{"formula": "TaHfPt2Te8", "sg": "P2/m", "xc": "PET-MAD-S 1.6 (machine-learned potential)", "remark": "doubtful: it relaxed to a cell whose proportions differ from the given one's by over 8%", "volume [Å³/atom]": 29}
{"formula": "trigonal WNbS2Te2", "sg": "P3m1", "xc": "DFT-LDA", "density of states at the Fermi level [states/eV per atom]": 0.849}